r2SCAN+rVV10+SOC predicts that a Cl_{S} center (site 2 of 2) in C3NS4Y8 in R-3m (1/8 substitution) (remark: doubtful: it includes the strain energy of another functional's geometry) has a substitution energy of 0.71 eV.
DD-RSH-CAM gives a Hf_{In} center in zincblende indium phosphide (1/16 substitution) (remark: doubtful: the moment doesn't fit the electron count, so bands are partly filled on this k-mesh) a calculated widest gap near the Fermi level of 1.316 eV, a calculated gap between filled and empty levels of 0.000 eV, a net spin moment of the cell of 0.750 μB and a largest spin moment on one atom of 0.313 μB. Experimentally, undoped InP (zincblende, F-43m) has a band gap of 1.29 eV (300 K).
r2SCAN meta-GGA gives a Fe_{Mo} center (next to 4 Mo, 1 Ta and 3 Ti) in Mo8TaTi3 in Immm (1/24 substitution) a density of states within about 0.4 eV of the Fermi level of 0.676 states/eV per atom.
SevenNet-l3i5 (machine-learned potential) gives a neutral V_{Ag} center (site 2 of 6) in Ag11CuSbSn3 in Pmm2 (32-atom simulation cell, with respect to the elemental phases) a defect formation energy of 0.17 eV.
rev-vdW-DF2 predicts that Ta2AgF12 in P-1 has a density of states within about 0.4 eV of the Fermi level of 0.221 states/eV per atom.
HSE06 hybrid DFT gives AsHfMoSi7W2 in Amm2 (intermediate pair) a density of states within about 0.4 eV of the Fermi level of 0.213 states/eV per atom.
r2SCAN meta-GGA predicts that a (111)-oriented surface of L12 Fe3Ni (4.0 Å slab) has a work function of 4.83 eV.
GAM predicts that La2YAg in C2/m has a density of states within about 0.4 eV of the Fermi level of 1.537 states/eV per atom.
r2SCAN meta-GGA predicts that a (100)-oriented surface of zinc oxide (ZnO) in Pnma (8.5 Å slab) has an ionization potential of 6.03 eV. In experiments on ZnO (P63mc), the ionisation energy is 7.7 eV (hole-blocking layer, quoted as HOMO level).
DFT (PBEsol) predicts that a (110)-oriented surface of GaPdY2 in P4/mmm (9.9 Å slab) has a work function of 3.46 eV.
DFT-LDA predicts that a neutral V_{Mo} center (next to 6 Al and 8 Mo) in Al3Mo4 in I4/mmm (supercell size: 35 atoms) has a density of states within about 0.4 eV of the Fermi level of 0.600 states/eV per atom.
HSE03 gives a (110)-oriented surface of AlTa in I4_1/amd (11.1 Å slab) (remark: doubtful: it includes the strain energy of another functional's geometry) a surface energy of 2.42 J/m².
PET-OMAD-S (machine-learned potential) predicts that HfPd5Si in Cmmm has a volume of 15.3 Å³ per atom.
HSE06 hybrid DFT gives a neutral V_{Y} center (site 2 of 2) in ordered YSc0.5In0.5N2 in Pmm2 (supercell size: 32 atoms) a calculated widest gap near the Fermi level of 1.731 eV and a calculated gap between filled and empty levels of 0.000 eV.
HSE06 hybrid DFT gives an Ag_{Cd} center (site 2 of 3) in ordered Mg0.125Cd0.875S in P3m1 (1/14 substitution) (remark: doubtful: a hybrid seldom loses a moment, so this one has probably kept a false state from its start) a calculated widest gap near the Fermi level of 2.121 eV, a calculated gap between filled and empty levels of 0.000 eV, a net spin moment of the cell of 0.000 μB and a largest spin moment on one atom of 0.000 μB.
r2SCAN meta-GGA gives CeLaO2 in R-3m a lattice constant a of 3.574 Å and a lattice constant c of 17.51 Å.
HSE06 hybrid DFT predicts that AsCs6Fe6Li6S11 in P1 (remark: doubtful) has a calculated widest gap near the Fermi level of 1.157 eV.
LAK gives an Au_{Al} center in aluminum diboride (AlB2) in P6/mmm (6.25% Au substitution) a density of states within about 0.4 eV of the Fermi level of 0.131 states/eV per atom.
PBEsol+DMFT gives the (10-11) surface of NiSnO3 in R-3 (8.6 Å film) a calculated band gap of 2.50 eV.
HSEsol predicts that a (110)-oriented surface of aluminum monoxycarbide (Al2CO) in I-42d (4.7 Å slab) (remark: doubtful: it includes the strain energy of another functional's geometry) has a surface energy of 2.22 J/m².
SevenNet-0 (machine-learned potential) gives CaPRh in P2_13 a bulk modulus of 90 GPa.
r2SCAN+SOC predicts that a neutral V_{Sn} center (5-fold site) in GaLa2Rh4Sn3 in P-4m2 (30-atom simulation cell, with respect to the elemental phases) (remark: doubtful: it includes the strain energy of another functional's geometry) has a defect formation energy of 2.73 eV.
r2SCAN meta-GGA gives a neutral V_{Sc} center in ScSiZr in P4/nmm (24-atom simulation cell, with respect to the elemental phases) a defect formation energy of 3.78 eV.
DFT (PBEsol) predicts that Y3NpSb4 in Pm-3m has a transverse speed of sound in a polycrystal of 2.154 km/s and an elastic Debye temperature of 234.0 K.
r2SCAN meta-GGA gives Ti5Mn4Ru in P4/mmm (remark: doubtful) a calculated band gap of 0.00 eV.
r2SCAN meta-GGA gives a (010)-oriented surface of B2Rh2Sr in Fddd (9.3 Å slab) a surface energy of 1.63 J/m².
MS-B86bl predicts that a (10-10)-oriented surface of As2In3P in P-3m1 (13.7 Å slab) has a density of states within about 0.2 eV of the Fermi level of 0.479 states/eV per atom.
WC predicts that BaO6SnSrTi in F-43m has a calculated band gap of 2.86 eV.
DFT-LDA gives the (100) surface of CaMgBi in I4/mmm (6.8 Å film) (remark: doubtful) a density of states within about 0.2 eV of the Fermi level of 0.470 states/eV per atom.
r2SCAN+rVV10 gives a (110)-oriented surface of AsNi5 in C2/m (12.2 Å slab) a surface energy of 2.04 J/m².
HSE06 hybrid DFT gives La2Pt3AgSi4 in P-4m2 an energy of formation of -1.08 eV per atom.
r2SCAN meta-GGA predicts that a (110)-oriented surface of B2CS in I-42d (8.8 Å slab) has a calculated band gap of 1.09 eV.